First-principles data

crystal & space group & case & functional & remark & ε(1+/1-) − E_v [eV] & E_c − ε(1+/1-) [eV] \\
\hline
Ba₂LaSbO₆ & No. 148 & Ba-on-La antisite defect & HSE06 & further charges may be stable & 0.84 & 5.02 \\